Computed values

1. Br7 Ta3 (Cmce): rev-vdW-DF2 closest Br-Ta contact 2.587 Å, shortest Ta-Ta interatomic distance 2.859 Å